Simulation summary

Compound & Space group & System & Theory & Remark & Result \\
\hline
NaDySe2 & R-3m & Dy vacancy & r2SCAN+rVV10 with HSE06 band edges & further charges may be stable; 4f levels left out & (3+/2+) level relative to the valence band maximum 0.15 eV; (3+/2+) level's depth below the conduction band minimum 2.46 eV; (2+/1+) level relative to the valence band maximum 0.20 eV; (2+/1+) level's depth below the conduction band minimum 2.42 eV; (1+/2−) level relative to the valence band maximum 0.78 eV; (1+/2−) level's depth below the conduction band minimum 1.83 eV \\
HgCdO2 & C2/m & In on Cd's site & DD-RSH-CAM & The perfect crystal gains by a distortion that a defect or a carrier set off in another calculation, so it is probably unstable at 0 K, and these numbers are for the undistorted form & (1+/0) level relative to the valence band maximum 2.80 eV; (1+/0) level's depth below the conduction band minimum 0.07 eV \\